Computed values

| formula | case | functional | remark | result |
|---|---|---|---|---|
| low-cristobalite SiO2(101) with 4.9 single silanol groups per square nanometre | reaction O-Ru(C5H5)* + H2O → O-Ru(OH)* + CpH (co-reactant's ligand exchange; following O-H* + RuCp2 → O-Ru(C5H5)* + CpH; the grafted Ru is bonded to one O and one OH of the surface), 1.63 nm² cell | transition-state theory on rev-vdW-DF2//r2SCAN+rVV10 | r2SCAN+rVV10 missed its lab check on barriers; a lower path may exist; a spin crossing wasn't calculated; the products lie above the transition state | log10 of the rate in s⁻¹ per unoccupied site for gas-phase reactant at 1 Torr crossing the barrier at 200 °C -0.9; log10 of the rate in s⁻¹ per unoccupied site for gas-phase reactant at 1 Torr crossing the barrier at 300 °C -0.5; log10 of the rate in s⁻¹ per unoccupied site for gas-phase reactant at 1 Torr crossing the barrier at 400 °C -0.3; log k (base 10, s⁻¹) referenced to the adsorbed state, T = 100 °C -1.7; log k (base 10, s⁻¹) referenced to the adsorbed state, T = 200 °C 1.2; log k (base 10, s⁻¹) referenced to the adsorbed state, T = 300 °C 3.0 |
| stepped silicon (001)-(2×1) surface, rebonded SB edge structure, all other surface sites capped by H | reaction Si2H6(g) → SiH3* + SiH3* (dissociative adsorption; SiH3 goes to the Si atom and SiH3 to the Ge atom) at two neighbouring rebonded atoms at a step's foot (bare Si and bare Ge), 4.73 nm² cell | transition-state theory on HSE06-D3(BJ)//r2SCAN+rVV10 | r2SCAN+rVV10 missed its lab check on barriers | log10 of the rate in s⁻¹ per unoccupied site for gas-phase reactant at 1 Torr crossing the barrier at 400 °C 4.0; log10 of the rate in s⁻¹ per unoccupied site for gas-phase reactant at 1 Torr crossing the barrier at 600 °C 3.6; log10 of the rate in s⁻¹ per unoccupied site for gas-phase reactant at 1 Torr crossing the barrier at 800 °C 3.4; log10 of the rate in s⁻¹ per unoccupied site for gas-phase reactant at 1 Torr crossing the barrier at 1000 °C 3.2; log k (base 10, s⁻¹) referenced to the adsorbed state, T = 400 °C 9.5; log k (base 10, s⁻¹) referenced to the adsorbed state, T = 600 °C 10.1 |
| dimer-reconstructed Si(100)-(2×1) surface with each dimer atom capped by one H | etch step H2O2(g) → H2O (near the surface, with no covalent bond to it) + O (on the site's own Si and its neighbour Si), with the surface's Si-Si parted (the first reaction of H2O2 near the Si-Si back bond of (*O)(*Si)(*SiH)SiH; O inserted in one of its back bonds), 1.18 nm² cell | transition-state theory on HSE06-D3(BJ)//r2SCAN+rVV10 | r2SCAN+rVV10 missed its lab check on barriers; another bond may react more easily | base-10 logarithm of the forward rate per unoccupied site in s⁻¹, from the gas at 1 Torr, 25 °C -8.2; base-10 logarithm of the forward rate per unoccupied site in s⁻¹, from the gas at 1 Torr, 250 °C -3.7; base-10 logarithm of the forward rate per unoccupied site in s⁻¹, from the gas at 1 Torr, 600 °C -1.1; common logarithm of the elementary-step rate constant in s⁻¹ at 25 °C, referenced to the adsorbed state -2.1; common logarithm of the elementary-step rate constant in s⁻¹ at 250 °C, referenced to the adsorbed state 4.1; common logarithm of the elementary-step rate constant in s⁻¹ at 600 °C, referenced to the adsorbed state 7.4 |